Q: What does DFT-HSE06 give for a single Ge vacancy in the near-interface region of GeO2 on (001)-oriented Ge (2.1 Å into the Ge from interface 1, Ge coordination 4) (remark: one site in one model; one charge is only metastable; the defect moves or rebonds away from this site; includes a wider rearrangement of the stack; its rebonding leaves an atom further out short of a bond; not converged with the cell's size; this method missed its lab check)?
A: The -2/-4 trap level above the germanium valence band edge is 1.13 eV, the energy from the -2/-4 defect level up to the conduction band minimum of germanium is -0.46 eV, the -2/-4 CTL referenced to the VBM of amorphous GeO2 is 4.67 eV and the CTL (-2/-4) depth below the a-GeO2 CBM is 0.52 eV.

Q: What does DFT-r2SCAN give for H_i in the interfacial region of Al2O3 on Ge(001) (3.9 Å into the Ge from interface 1, the upper (001) face of Ge against Al2O3, bonded to 2 Ge at charge +1, bonded to 1 Ge at charge -1) (remark: one site in one model; a metastable level in HSE06; the same calculation in HSE06 missed its lab check)?
A: The +1/0 trap level above the germanium valence band edge is 0.16 eV and the 0/-1 trap level above the germanium valence band edge is 0.12 eV.